* BaSr3Ti4O12 in Amm2: MACE-MPA-0 (machine-learned potential) (remark: without LO-TO splitting) ω_max(Γ) 801 cm-1
* SrPb4O5 in C2/m: MACE-MPA-0 (machine-learned potential) (remark: without LO-TO splitting) ω_max(Γ) 424 cm-1
* Cd7O3Te4 in R3m: MACE-MPA-0 (machine-learned potential) (remark: without LO-TO splitting) ω_max(Γ) 430 cm-1
* BaTeCl6 in C2: PET-MAD-S 1.6 (machine-learned potential) (remark: without LO-TO splitting) ω_max(Γ) 299 cm-1
* CaMg2Ge2 in I4/mmm: PBEsol (remark: without LO-TO splitting) ω_max(Γ) 294 cm-1
* C6H4Br2O2Se in Pc, at a pressure of 1.5 GPa: CHGNet 0.3.0+D3(BJ) (machine-learned potential) (remark: without LO-TO splitting) ω_max(Γ) 3003 cm-1
* hcp nickel, (10-10) in-plane biaxial strain of -1%: PBEsol (remark: without LO-TO splitting) ω_max(Γ) 317 cm-1
* CH6F6N3As in R-3m: r2SCAN+D3(BJ) (remark: without LO-TO splitting) ω_max(Γ) 3694 cm-1
* Zr4Ni7Ge6 in Im-3m: PET-OMat-S (machine-learned potential) (remark: without LO-TO splitting) ω_max(Γ) 261 cm-1
* Pd4Zn3Al in I4/mmm: MACE-MPA-0 (machine-learned potential) (remark: doubtful: it relaxed to a cell whose proportions differ from the given one's by over 8%; without LO-TO splitting) ω_max(Γ) 251 cm-1
* Al2W2O7 in C2/m: MACE-MPA-0 (machine-learned potential) (remark: doubtful: it relaxed to a cell whose proportions differ from the given one's by over 8%; without LO-TO splitting) ω_max(Γ) 790 cm-1
* Rb2BaCd2Se4 in C2/m: PET-OMat-S (machine-learned potential) (remark: without LO-TO splitting) ω_max(Γ) 188 cm-1